Calculated properties

RbScTe2 (space group P63/mmc, no. 194) / DD-PBE0 / calculated direct gap Eg,dir: 2.281 eV